formula & space group & case & method & lowest optical phonon at the zone centre (negative if imaginary) [cm⁻¹] & mean lattice thermal conductivity at 300 K [W/(m K)] & lattice thermal conductivity across the c axis at 300 K [W/(m K)] & lattice thermal conductivity along the c axis at 300 K [W/(m K)] & mean lattice thermal conductivity at 300 K with a single isotope of each element [W/(m K)] \\
\hline
ordered Sc$_{0.5}$Al$_{0.5}$N & #115 & +2% biaxial strain in the (001) plane & r2SCAN meta-GGA & 294.2 & 82.57 & 93.42 & 60.87 & 82.62 \\